Calculations on BaCaLa intermetallic in No. 129 with r2SCAN yield a mean atomic volume of 47.9 Å³/atom.
Calculations on La4PdRh3 in Cm with PBEsol yield a mean atomic volume of 23.1 Å³/atom.